First-principles data

r2SCAN meta-GGA run on NaRuO2F2 (P21/c) finished: magnetic moment = 0.00 μB per atom